First-principles data

Crystal; System; Functional; Remark; Result
perovskite CaTiO3; (001) film clamped to the lattice of SrRuO3, space group Pmn21; DFT (PBEsol); not checked against measurements; "lowest optical phonon frequency at q = 0 (20-atom cell, no non-analytic correction) 117 1/cm; highest zone-centre optical phonon frequency in the 20-atom cell without LO-TO splitting 788 1/cm"
fragmentation of surface-bound Si3H8 into surface-bound SiH3SiH2 and SiH3 on the silicon-terminated (10-11) face of MoSi2 in its hexagonal form; -; harmonic transition-state theory on RPBE//rev-vdW-DF2; "a lower path, on which other bonds change too, may exist; further bonds break past the saddle"; log₁₀ of the surface reaction probability per collision from the gas phase at 300 °C -18.7